Task: estimate the PET-OMAD-S (machine-learned potential) result for AgCuBi [I4mm].
Answer: volume 19.1 Å3/atom

Task: estimate the HISS+SOC result for hexagonal Ti4SiC2As [P-6m2, no. 187].
Answer: volume 12.7 Å3/atom

Q: What does DFT (r2SCAN) give for Ca3Mn2O5 [Immm]?
A: The volume is 12.4 Å3/atom.

Task: estimate the DFT-PBEsol result for rhombohedral Ga5P4Sb [R3m, no. 160] (P = 3 GPa).
Answer: volume 20.9 Å3/atom